Calculated properties

* densified non-crystalline SiO<sub>2</sub>, reaction Si-O + H2O → Si-OH + H-O of one molecule with one Si-O bond, lowest of all such bonds tested: r2SCAN on r2SCAN+rVV10 geometries (remark: barely checked against measurements; the glass is a bond-switching model; probably about 0.2 eV too low, to judge by coupled cluster on molecules) transition-state energy (relative to the free gas and the empty glass) 0.23 eV